Computed values

Compound & System & Theory & Remark & Electric quadrupole interaction constant C_Q(⁶⁷Zn) [MHz] \\
\hline
amorphous InGaZnO4 of low density (5.53 g/cm³) & Zn atom (bonded to 5 O; 3.47 Å from the defect) at interstitial H (charge -1; as H on metal; nearest metals Zn at 1.6 Å, Zn at 1.7 Å, In at 2.3 Å, Ga at 3.3 Å and Zn at 3.5 Å) & HSE06 on r2SCAN geometries & such values missed their lab check; a learned potential made the glass; usually not the lowest form at this charge & -28.3 \\